Computed values

formula; symmetry; case; functional; remark; result
Ba1 La17 O36 Sc6 (001) surface; P1, No. 1; -; r2SCAN; -; surface energy per unit area 0.97 J m⁻²
Ge2 Ir1 Ni1; Pmn21, No. 31; -; r2SCAN; -; calculated VBM–CBM gap 0.00 eV
zircon-type PrVO4; -; -; r²SCAN+rVV10; 4f moments left out; magnetization M 0.00 μ_B/atom
hexagonal Cs2NaFeF6; -; -; r²SCAN+U (on a learned potential's structures, which DFT didn't relax again where its forces were small, with any size correction from that potential's own relaxations); -; E_m(V_F) along the lowest-barrier path 1.123 eV
N3 O2 Zr8; R-3m, No. 166; -; r2SCAN; -; volume per atom 14.9 Å³/atom
Pd2AgAl; P4/mmm; -; r2SCAN; -; "crystallographic density D_x 9.59 g cm⁻³; energy relative to competing phases 2 meV atom⁻¹; cohesive energy E_c 4.29 eV/atom; DOS at the Fermi level 0.28 per eV per atom"
Au1 Cs1 Te1; Pmma, No. 51; -; HSE06; -; calculated direct gap E_g^dir 1.78 eV
Pb4(CO3)Br6·H2O; P21/m; gap: HSE06, wavelength: 589, thickness: 500; r²SCAN with spin-orbit coupling, by independent particles and with the shift to HSE06's gap, at 589 nm; -; "refractive index at 589 nm including spin-orbit coupling (for photon energies below the direct gap) 2.45; birefringence Δn at 589 nm for a photon energy below the direct gap with spin-orbit coupling included 0.091"
S32 Si15 Zr1; I-4, No. 82; -; B3LYP; -; volume per atom 24.6 Å³/atom
Al1 N2 Zr4 (130) surface; Cmcm, No. 63; -; r²SCAN+rVV10; -; surface energy per unit area 1.93 J m⁻²
In1 Mg3; R-3m, No. 166; -; r²SCAN+rVV10; -; ΔH_f -0.11 eV/atom
C; Fd-3m; Mg on C's site; r²SCAN, against HSE06's band edges; -; "defect donor level below the conduction band edge 3.82 eV; acceptor energy level E_A measured from the top of the valence band 2.26 eV; ionization energy of the deepest defect level, measured from the nearer band edge 2.26 eV"
Er2 O7 Si2 (011) surface; P21/c, No. 14; -; r2SCAN; -; surface energy per unit area 1.36 J m⁻²
Bi7 O24 Pr1 Sn6; P1, No. 1; -; HSE06; 4f levels left out; "calculated direct gap E_g^dir 3.04 eV; calculated E_g^SOC 2.82 eV"
SrCdAl3; I4mm; -; r2SCAN; -; "RMS Fermi velocity v_F,rms 9.23 10⁵ m/s; plasma frequency for light polarized along a 5.17 eV; intraband plasma frequency for b-axis polarisation 5.17 eV; ω_p (E ∥ c) 1.97 eV"
Pd7Se2; P21/c; compare: mixture; LDA; -; calculated Kohn–Sham gap in the local-density approximation (LDA) 0.00 eV
Sc4SbTe4; C2/m; (31-2) surface; r²SCAN+rVV10; -; work function φ 4.01 eV
Rh4 W1 Zn3; P4/mmm, No. 123; -; r2SCAN; -; magnetization M 0.00 μ_B/atom
Hf5ZrN6; C2/m; -; r2SCAN; -; ΔH_f -1.89 eV/atom
Co3 Cu3 O12 Te2; I213, No. 199; -; r²SCAN+U; -; magnetization M 0.15 μ_B/atom
Co3 Mg4 O32 P8 Sr4 Zn1; P1, No. 1; -; r²SCAN+U; -; incompressibility 82 GPa
TmPtIn; P-62m; -; r2SCAN; -; incompressibility 117 GPa
As2 O6 Sr1; P-31m, No. 162; -; r²SCAN+rVV10; -; "energy of the next band above the CBM at the same k-point, relative to the CBM 1.74 eV; smallest energy separation to the next band among states near the valence band maximum 0.01 eV; lowest hole effective mass in any crystal direction 5.79 m0; hole effective mass in the heaviest direction 6.56 m0; depth of the highest opposite-spin valence state below the valence band maximum 0.00 eV; energy separation between the highest and second-highest valence bands at the VBM k-point 0.19 eV"
Dy6Mn23; Fm-3m; -; r2SCAN; -; volume per atom 17.7 Å³/atom
Ag3 Cd1; I4/mmm, No. 139; -; r2SCAN; -; "modulus of rigidity (G) 27 GPa; modulus of elasticity 73 GPa"
Ta2Nb4C5; C2/m; -; r2SCAN; -; "modulus of rigidity (G) 172 GPa; modulus of elasticity 423 GPa"
HfVIr; Cmcm; -; r2SCAN; -; calculated VBM–CBM gap 0.00 eV
Gd3 O6 Y1; R-3, No. 148; -; r2SCAN; -; "modulus of rigidity (G) 59 GPa; modulus of elasticity 155 GPa"
N40 Si29 Zr1; Pm, No. 6; -; r2SCAN; -; "modulus of rigidity (G) 122 GPa; modulus of elasticity 314 GPa"
Nb2 O6 Ta1; P42/mnm, No. 136; -; HSE06 with spin-orbit coupling where it matters, at 300 K; without spin-orbit coupling; HSE06 electron DOS mass 1.50 m0
Rh1 Te2 (210) surface; Pa-3, No. 205; -; r²SCAN+rVV10; -; surface energy per unit area 0.79 J m⁻²
Mg2 Sb2 Sr1 (10-12) surface; P-3m1, No. 164; -; r²SCAN+rVV10; -; surface energy per unit area 0.73 J m⁻²